Sn2Pt2S7Te (space group Cm) (+3.6% shear strain between [001] and [010]) was studied in PET-MAD-S 1.6 (machine-learned potential), where its elastic strain energy equals 1.974 meV atom⁻¹ and its shear stress equals 0.749 GPa. Within r²SCAN, NiAs-type magnesium telluride (space group P63/mmc, no. 194) (+1.5% biaxial strain in the (11-20) plane) is found to have an elastic strain energy of 3.442 meV atom⁻¹ and an average in-plane stress (σxx + σyy)/2 (tensile > 0) of 1.375 GPa. MgZnO2 (space group P3m1, no. 156) (+4.5% uniaxial strain along [0001], other dimensions held) was studied in r²SCAN, where its elastic strain energy equals 13.51 meV atom⁻¹ and its uniaxial normal stress (compression negative) equals 8.343 GPa. Zn2Y2Cu2As3P (space group Cm, no. 8) (+1% biaxial strain in the (001) plane) was studied in PBEsol, where its elastic strain energy equals 1.297 meV atom⁻¹ and its average in-plane stress (σxx + σyy)/2 (tensile > 0) equals 1.154 GPa. Within r²SCAN, 1:2 ordered perovskite barium calcium tantalate (+1.5% shear strain between [1-100] and [11-20]) is found to have an elastic strain energy of 0.863 meV atom⁻¹ and a shear stress of 1.253 GPa. Within CHGNet 0.3.0+D3(BJ) (machine-learned potential), stannite copper zinc germanium selenide (+5.4% shear strain between [001] and [100]) is found to have an elastic strain energy of 1.529 meV atom⁻¹ and a shear stress of 0.425 GPa. Within r²SCAN+rVV10, Sn2Ge3S2Se3 (space group R3m, no. 160) (-2.25% uniaxial strain along [0001], other dimensions held) is found to have an elastic strain energy of 1.411 meV atom⁻¹ and a uniaxial normal stress (compression negative) of -0.920 GPa. GaB2P3 (space group P3m1, no. 156) (+1.6% biaxial strain in the (0001) plane) was studied in SCAN, where its elastic strain energy equals 6.177 meV atom⁻¹ and its average in-plane stress (σxx + σyy)/2 (tensile > 0) equals 4.508 GPa.